Computed values

With DFT (PBE), we obtain for ordered InP0.2As0.4Sb0.4 in R3m, rhombohedral (ε_biax = -3% in the (0001) plane) a strain component in the direction normal to (0001) of 1.776 %.

With r²SCAN+rVV10, we obtain for TaWS2Se2 in P3m1, trigonal (ε_biax = -0.75% in the (0001) plane) a strain component in the direction normal to (0001) of 0.280 %.

With DFT (PBE), we obtain for Zr6FeTe2 (zirconium iron telluride) in P-62m, hexagonal (ε_biax = -3% in the (0001) plane) a strain component in the direction normal to (0001) of 3.204 %.

With DFT (PBEsol), we obtain for alpha-Ti in P63/mmc (+2.4% biaxial strain in the (0001) plane) a strain component in the direction normal to (0001) of -1.850 %.

With DFT (PBE), we obtain for PbCdTe2 (lead cadmium telluride) in R-3m, rhombohedral (ε_biax = +1% in the (0001) plane) a strain component in the direction normal to (0001) of -1.050 %.

Calculations on Lu3Mn3Ga2Si in P-6 (-1% biaxial strain in the (0001) plane) with DFT (PBEsol) yield a strain component in the direction normal to (0001) of 1.184 %.

Calculations on CuPt-ordered In0.5Ga0.5P (ε_biax = -1.5% in the (0001) plane) with DFT (PBEsol) yield a strain component in the direction normal to (0001) of 0.800 %.

With DFT (PBE), we obtain for ordered Na0.5Li0.5S in P6_3/mmc, hexagonal (ε_biax = +1.5% in the (0001) plane) a strain component in the direction normal to (0001) of -0.664 %.

Calculations on ScTaC2 (scandium tantalum carbide) in R-3m, rhombohedral (ε_biax = -0.8% in the (0001) plane) with DFT (PBEsol) yield a strain component in the direction normal to (0001) of 0.463 %.

Calculations on B2NSb in P3m1, trigonal (ε_biax = +2% in the (0001) plane) with DFT (PBE) yield a strain component in the direction normal to (0001) of -0.610 %.

Calculations on CuFeC2O6 in R-3, rhombohedral (ε_biax = -0.75% in the (0001) plane) with DFT (PBE) yield a strain component in the direction normal to (0001) of 0.796 %.

Calculations on ordered Al0.5InGa0.5O3 in R3, rhombohedral (ε_biax = -1.5% in the (0001) plane) with DFT (PBE) yield a strain component in the direction normal to (0001) of 1.253 %.

With DFT (PBE), we obtain for Co2IrNiAs2 (cobalt iridium nickel arsenide) in P-62m, hexagonal (ε_biax = -1% in the (0001) plane) a strain component in the direction normal to (0001) of 1.996 %.

With DFT (PBE), we obtain for ZnHgTe2 in R3m (-2% biaxial strain in the (0001) plane) a strain component in the direction normal to (0001) of 1.374 %.

With DFT (PBE), we obtain for AgSbTi2O6 in R3 (-0.75% biaxial strain in the (0001) plane) a strain component in the direction normal to (0001) of 0.676 %.

Calculations on ordered In0.75Ga0.25Sb0.25P0.75 in R3m, rhombohedral (ε_biax = -0.5% in the (0001) plane) with DFT-LDA yield a strain component in the direction normal to (0001) of 0.329 %.